* single Cu atom on suspended single-layer 1H-NbS2 with one V_S in the top face: RPBE on rev-vdW-DF2 geometries (remark: not checked against measurements) E_a for penetration of the sheet from above, from the landing site 2.18 eV, energy barrier for penetration through the sheet from below, measured from the landing site 2.12 eV
* hexagonal La2O3, Ni on the La site, most stable configuration of each charge state: r2SCAN (remark: not checked against measurements) (0/-) CTL above the VBM 1.39 eV, pressure coefficient of the energy separation from the VBM up to the (0/-1) level 4 meV/GPa, linear pressure coefficient of E_CBM − ε(0/-1) -2 meV/GPa
* a free-standing (101) film of 8 cation layers cut from polar orthorhombic (Pca21) ZrO2, polar axis c, with 3 NH3 taken up on each face per 37 Å² cell: LDA on r2SCAN+rVV10 geometries (remark: not checked against measurements; includes the effect of the field from its faces' net charge; it may have no barrier to the lower form; only metastable) surface excess energy per unit area relative to the parent crystal and gaseous NH3 at 0 K, averaged over both sides 0.287 J m⁻², excess energy over the bulk monoclinic (P21/c) polymorph and free NH3 molecules at 0 K 123.1 meV per cation, E_ads per NH3 on the clean slab (negative if exothermic) -1.339 eV
* amorphous mixed oxide of indium, gallium and zinc in the atomic proportions 2:3:1, Zn atom (bonded to 4 O; 2.24 Å from the defect) at an O vacancy holding one H (charge +1; as H on metal; the missing O was bonded to 1 In, 2 Ga and 1 Zn; nearest metals Ga at 2.0 Å, Ga at 2.2 Å, Zn at 2.2 Å, In at 2.6 Å and Ga at 2.9 Å): HSE06 on r2SCAN geometries (remark: such values missed their lab check; a learned potential made the glass; includes a lasting rearrangement of the glass) nuclear quadrupole coupling constant C_Q of ⁶⁷Zn -30.0 MHz
* elementary step CH3C(CH)CH3* → CH3C(C)CH3* + H* at the Al/Co-terminated (110) surface of CoAl: harmonic transition-state theory on r2SCAN+rVV10//rev-vdW-DF2 (remark: the same calculation in rev-vdW-DF2 missed its lab check on barriers; the slab's lower magnetic state isn't used) log10 of the reverse reaction rate per site in s⁻¹ at unit coverages and 300 °C 4.4
* bixbyite In2O3 (space group Ia-3), Ge on In's site, in its lowest form at each charge: DD-r2SCAN (remark: not checked against measurements) ΔV_rel (q = +1, E_F = E_V) -10.4 Å^3, Ω_rel for q = +1 with E_F at the conduction-band minimum -4.7 Å^3, rate of change of the formation energy with equibiaxial tensile strain in (001), charge +1, Fermi level at the top of the valence band 120 meV/%, strain sensitivity of the defect formation energy under [110] uniaxial tensile stress, signed minimum over orientations (q = +1, Fermi level at VBM) 23 meV/%, maximum strain derivative of the defect formation energy over orientations, uniaxial tension along [110], charge state +1, Fermi level at the VBM 60 meV/%
* the gas-phase ion-pair formation e⁻ + ZrCl3(OiPr) → ZrCl3⁻ + OiPr⁺ (rearranged) + e⁻: r2SCAN-D4//ωB97X-D3(BJ) (remark: not checked against measurements; a ground state's spin is unsure) thermodynamic energy threshold E_thr at 0 K 9.35 eV
* otherwise H-covered GaN(0001), reaction NH2* + H* → NH3(g) (recombinative desorption) at two neighbouring top atoms (Sc-NH2 and Ga-H), H on three top atoms in four, 1.05 nm² cell: RPBE//r2SCAN+rVV10 (remark: not checked against measurements; the surface rearranged as it relaxed) ΔE to the non-interacting products (reaction energy) 2.19 eV, energy change of reaction up to the adsorbed products 1.15 eV, desorption energy of the gas-phase product 1.04 eV
* (0001) surface of GaN, three quarters of its topmost gallium atoms capped by NH2 and the remainder by NH3, after exchanging 5.7 NH2 per square nanometer for fluorine, periodic surface cell, 1.05 nm² in area: HSE06//r2SCAN+rVV10 (remark: the polar slab has an unscreened field) E_vac(modified) − E_vac(unmodified), each relative to the potential deep in the slab 1.09 eV
* hydroxylated (101) surface of α-cristobalite SiO2, 4.9 OH nm⁻², all single silanols, reaction O-Ru(C5H5)* + H2O → O-Ru(OH)* + CpH (co-reactant's ligand exchange; following O-H* + RuCp2 → O-Ru(C5H5)* + CpH; the grafted Ru is bonded to one O and one OH of the surface), slab model with a 1.63 nm² lateral cell: RPBE//r2SCAN+rVV10 (remark: r2SCAN+rVV10 missed its lab check on barriers; a lower path may exist; a spin crossing wasn't calculated) ΔE‡ (from the adsorbed state) 1.38 eV, transition state energy with respect to the isolated reactants 0.89 eV, barrier for the back reaction out of an intermediate 0.62 eV, overall activation energy, largest rise from any state to a later one, with desorption included 2.82 eV
* amorphous-SiO2/β-Ga2O3(010) stack, O atom (bonded to 1 Si at 1.67 Å and 2 Ga at 1.88 to 1.99 Å; 0.4 Å into the amorphous SiO2 from the interface) in a stack: PBEsol ΔSCF on HSE06 geometries (remark: atoms' shifts narrowly missed their lab check; one small model of the interface; includes this model's interface dipole) O 1s core-level shift relative to the mean binding energy inside the β-Ga2O3 0.87 eV, initial-state part of the O 1s shift (relative to the mean line inside the β-Ga2O3) 0.31 eV, final-state (screening) part of the O 1s shift (relative to the mean line inside the β-Ga2O3) 0.56 eV
* Sn in place of Al at the 180° domain wall on (11-20) in wurtzite AlN, the armchair inversion boundary, charge +1, one defect per 107 Å² of wall: LDA on r2SCAN+rVV10 geometries (remark: not checked against measurements; uncorrected for its images' field, which can attract the wall) defect–domain-wall binding energy (positive = attractive) -0.003 eV, magnitude of the defect energy difference between the two domains 0.000 eV
* ZrHfO4 (space group #7), H interstitial, polar orthorhombic phase, Hf and Zr in alternate (001) planes, charge +1, atom: Hf with 7 O at 2.08 to 2.19 Å and 1 H at 2.46 Å, 2.5 Å from the defect: r2SCAN ΔSCF (remark: such values missed their lab check, which had only other elements; the frozen core may make Hf's shifts 10 to 20% too large) Hf 4f core-level binding energy shift from the defect-free crystal 0.25 eV, initial-state term of ΔE_B(Hf 4f) (defective minus perfect crystal) 0.23 eV, core-hole screening component of the hafnium 4f XPS chemical shift vs. the defect-free crystal 0.02 eV
* rutile TiO2 with 1 Si for Ti in 8 formula units, (101) film clamped to the lattice of IrO2, space group P-1, the ideal rutile cell's axes, single domain at 0 K and fixed strain: LDA (remark: the same calculation in r2SCAN+rVV10 missed its lab check; undoped rutile TiO2 comes out much too soft) out-of-plane ε_r between E = −1 and +1 MV/cm 110, P_ind normal to the film (E = 1 MV/cm) 9.69 μC/cm², ESD (1 MV/cm, field normal to film) 4.74 J/cm³
* interstitial H in a stack of orthorhombic Hf0.5Zr0.5O2 between TiN(111) electrodes with 5.6 more O per nm², separation of 2.5 Å from the electrode's top atomic plane facing interface 1, areal concentration 6.3×10¹³ cm⁻²: PBEsol (remark: one site in one model; not checked against measurements) defect formation energy at the electrode Fermi level, referenced to H2 molecules 0.17 eV
* amorphous gallium zinc oxide with an atomic Ga:Zn ratio of 1:5, Zn atom (bonded to 4 O; 2.49 Å from the defect) at an O vacancy holding two H (charge +2; as one H on metal and a hydroxyl; the missing O was bonded to 4 Zn; nearest metals Zn at 2.1 Å, Zn at 2.2 Å, Zn at 2.3 Å, Zn at 2.8 Å and Zn at 3.7 Å): LAK on r2SCAN geometries (remark: such values missed their lab check; a learned potential made the glass) nuclear quadrupole coupling constant C_Q of ⁶⁷Zn -15.5 MHz